Compound  Space group  Case  Functional  Result
Re2Ba6N6O  R-3  -  MS-PBEl  net magnetization 0.00 μ_B/atom
SnGeSi4N8  Pm  -1% uniaxial strain along [100]  DFT (PBEsol)  atomic volume 11.6 A^3/atom
HgGeSe  P21/m  -  DFT (PBEsol)  lattice parameter a 3.953 Å; b-axis lattice constant 3.952 Å; ρ 8.222 g/cm^3; average nearest-neighbor distance 2.667 Å; conventional unit cell angle β 90.06 deg
RbSc5Te4Se4  Cm  +2.4% biaxial strain in the (001) plane  DFT-LDA  computed lowest direct band-gap energy E_dir 0.768 eV